Simulation summary

- Mo(110)-(2×1)-O (θ = 1/2, 3-fold hollow sites), surface Mo atom (bonded to 2 O and 10 Mo, and to O of the adsorbate; 1.1 Å below the adsorbate-free surface's top heavy atom) beside reacted SiMe3(OEt) (split into C3H9Si (on O) and C2H5O (on Mo)), coverage 0.89 per nm²: r2SCAN on r2SCAN+rVV10 geometries (remark: other products may be lower) initial-state Bader charge of Mo (no core hole) 0.69 e, QTAIM charge of Mo in the presence of the core hole, including the hole's charge 0.25 e